LDA run on CdZnSe2 (space group Cm) (remark: doubtful: it includes the strain energy of another functional's geometry) finished: ΔH_f = -0.53 eV per atom